amorphous Zr2Al2O7, reaction Al-O + NH3 → Al-NH2 + H-O of one molecule with one Al-O bond, at one 1.96 Å bond picked as typical, with the attacked Al bonded to 5 O, and the leaving O to 1 Al and 2 Zr at angles of 102° and 139° to the bond / transition-state theory on r2SCAN+rVV10 (remark: not checked against measurements; a learned potential made the glass; other bonds change too; the search is unsure in glasses with a metal; the attacked bond doesn't fully break; no tunnelling or back reaction) / lg k at 400 °C (rate constant k in s⁻¹, reactant molecule already beside the bond) 3.6 / log10 of the number of reactions per bond per second at 400 °C when equilibrated with the gas at 1 bar -14.7 / lg k at 900 °C (rate constant k in s⁻¹, reactant molecule already beside the bond) 7.7 / log10 of the number of reactions per bond per second at 900 °C when equilibrated with the gas at 1 bar -6.6
O-deficient, Sr-doped monoclinic HfO2 (P21/c), 3.12% of cation sites holding Sr and 1.56% of O sites empty for charge neutrality, film constrained in plane to the (111) net of the polar phase, biaxially strained by +1%, own lowest-energy orientation, alloy modeled by one Hf31SrO63 SQS / DFT-PBEsol (remark: not checked against measurements) / relative energy (polar Pca2_1 film = 0) 23.8 meV per formula unit
charge-compensated Y-doped tetragonal Hf0.5Zr0.5O2 (P42/nmc) with Y on 6.25% of cation sites and vacancies on 1.56% of O sites, film constrained in plane to the (001) net of the polar phase, biaxially strained by +1%, own lowest-energy orientation, alloy modeled by one Hf15Zr15Y2O63 SQS / DFT-PBEsol (remark: the same calculation in r2SCAN+rVV10 missed its lab check; the tetragonal cell is distorted, and is tetragonal only on average) / relative energy (polar Pca2_1 film = 0) 29.7 meV per formula unit
rutile GeO2 (space group P42/mnm, tetragonal), diffusion of interstitial B, path: the lowest for long-range travel along one line, charge +3 / DFT-PBEsol (remark: not checked against measurements) / minimum eigenvalue of ΔPij = Pij(saddle) − ⟨Pij(ground state)⟩, averaged over orientations, P being the elastic dipole tensor (positive for expansion) -3.0 eV / middle eigenvalue of ΔP = P_saddle − ⟨P_ground state⟩, with ⟨ ⟩ the average over orientations (positive for lattice expansion) -1.8 eV / max. principal value of the migration dipole tensor, transition state minus orientational average of the ground state (> 0 for expansion) 8.4 eV